Calculations on the (010) surface of α-HGaO2 (Pnma) (7.4 Å film) with HSE06@PBE yield an electron affinity of 3.73 eV.